Formula; Symmetry; System; Method; Result
molybdenum ditelluride; P2_1/m; -1.6% biaxial strain parallel to (001); PBE+D3(BJ); "longest Te–neighbour distance in the first coordination sphere 2.785 Å; (001) out-of-plane strain 2.242 %"
AuTeI; P2_1/c; +3% biaxial strain parallel to (010); PBE+D3(BJ); "longest Te–neighbour distance in the first coordination sphere 2.709 Å; (010) out-of-plane strain -3.260 %"
MgZn2SeTe2; Imm2; -1.6% biaxial strain parallel to (001); DFT-PBEsol; "longest Te–neighbour distance in the first coordination sphere 2.749 Å; (001) out-of-plane strain 1.932 %"
GST; Cm; -2.4% uniaxial deformation along [001]; DFT-PBEsol; "longest Te–neighbour distance in the first coordination sphere 3.193 Å; average lateral strain 0.411 %"
ordered InSbSe1.5Te1.5; Imm2; -2% uniaxial deformation along [001]; DFT (r2SCAN); "longest Te–neighbour distance in the first coordination sphere 3.287 Å; average lateral strain 0.650 %"
zirconium pentatelluride; Cmcm; +1% uniaxial deformation along [100]; PBE+D3(BJ); "longest Te–neighbour distance in the first coordination sphere 3.504 Å; average lateral strain -0.191 %"
In3GaTe3Se; Immm; +1.6% uniaxial strain along [100]; DFT (r2SCAN); "longest Te–neighbour distance in the first coordination sphere 3.132 Å; average lateral strain -0.322 %"
Ge2BiSbTe5; Cm; -0.8% biaxial strain parallel to (001); DFT-PBEsol; "longest Te–neighbour distance in the first coordination sphere 3.253 Å; (001) out-of-plane strain 0.411 %"
Te3O4; Pmmm; -; PBE+D3(BJ); longest Te–neighbour distance in the first coordination sphere 2.776 Å
ordered NbWSe3.5Te0.5; Cm; -3% biaxial strain parallel to (100); PBE+D3(BJ); "longest Te–neighbour distance in the first coordination sphere 2.737 Å; (100) out-of-plane strain 1.524 %"
InGaSeTe; Ima2; +0.75% biaxial strain in the (001) plane; DFT-PBE; "longest Te–neighbour distance in the first coordination sphere 2.682 Å; (001) out-of-plane strain -0.636 %"
Te2V2O9; Fdd2; +3% biaxial strain parallel to (001); DFT-PBEsol; "longest Te–neighbour distance in the first coordination sphere 1.946 Å; (001) out-of-plane strain -1.019 %"
monoclinic Cr3Te4; -; -2% biaxial strain parallel to (010); DFT-PBE; "longest Te–neighbour distance in the first coordination sphere 2.843 Å; (010) out-of-plane strain 1.587 %"
LaTe3; Cmcm; -1% uniaxial strain along [010]; PBE+D3(BJ); "longest Te–neighbour distance in the first coordination sphere 3.380 Å; average lateral strain 0.112 %"
TeSe5; C2; +1.2% biaxial strain parallel to (001); PBE+D3(BJ); "longest Te–neighbour distance in the first coordination sphere 2.634 Å; (001) out-of-plane strain -0.706 %"
ordered PtSSe0.5Te0.5; Cm; -2% uniaxial deformation along [100]; DFT (LDA); "longest Te–neighbour distance in the first coordination sphere 2.637 Å; average lateral strain 0.429 %"
GeSc2Se2Te2; Pmm2; -; DFT-PBE; longest Te–neighbour distance in the first coordination sphere 2.980 Å
orthorhombic tungsten ditelluride; -; -2.4% biaxial strain parallel to (001); r2SCAN+D3(BJ); "longest Te–neighbour distance in the first coordination sphere 2.796 Å; (001) out-of-plane strain 2.059 %"
BaAg2ZrTe4; Cmm2; -; DFT-PBE; longest Te–neighbour distance in the first coordination sphere 3.025 Å
Pb4SnS2Te3; C2/m; +0.5% biaxial strain parallel to (001); DFT-PBEsol; "longest Te–neighbour distance in the first coordination sphere 3.275 Å; (001) out-of-plane strain -0.311 %"
ordered MnSe0.5Te0.5; C222; +1% uniaxial deformation along [001]; DFT-PBEsol; "longest Te–neighbour distance in the first coordination sphere 2.649 Å; average lateral strain -0.427 %"
Pb2Ge2Se3Te3; Cm; -3% biaxial strain in the (001) plane; rVV10; "longest Te–neighbour distance in the first coordination sphere 3.747 Å; (001) out-of-plane strain 4.718 %"
Cd3SSeTe; Imm2; -; DFT-PBE; longest Te–neighbour distance in the first coordination sphere 2.826 Å
ordered InTe0.5S0.5; Fmmm; -0.5% biaxial strain parallel to (001); DFT (r2SCAN); "longest Te–neighbour distance in the first coordination sphere 2.811 Å; (001) out-of-plane strain 0.372 %"
ordered MoS1.5Te0.5; Imm2; -; PBE+D3(BJ); longest Te–neighbour distance in the first coordination sphere 2.709 Å
BiSbTe3; P2_1/m; +0.5% biaxial strain parallel to (001); PBE+D3(BJ); longest Te–neighbour distance in the first coordination sphere 3.230 Å
MnZn3SeTe3; Amm2; P = 4 GPa; DFT-PBEsol; "longest Te–neighbour distance in the first coordination sphere 2.627 Å; ΔV/V -6.399 %"
W2Mo2Se7Te; Pm; -1.5% biaxial strain in the (100) plane; rev-vdW-DF2; "longest Te–neighbour distance in the first coordination sphere 2.710 Å; (100) out-of-plane strain 1.065 %"
Ge2BiSb3Te8; Pm; -0.8% biaxial strain parallel to (001); rev-vdW-DF2; "longest Te–neighbour distance in the first coordination sphere 3.266 Å; (001) out-of-plane strain 0.920 %"
ordered Sb2Te0.75Se2.25; Pm; +1% uniaxial deformation along [010]; PBE+D3(BJ); "longest Te–neighbour distance in the first coordination sphere 2.963 Å; average lateral strain -0.322 %"
K2TeOF4; Cmcm; -; DFT (r2SCAN); longest Te–neighbour distance in the first coordination sphere 1.795 Å
W2V2S5Te3; Cm; +2.4% biaxial strain in the (100) plane; r2SCAN+D3(BJ); "longest Te–neighbour distance in the first coordination sphere 2.753 Å; (100) out-of-plane strain -1.246 %"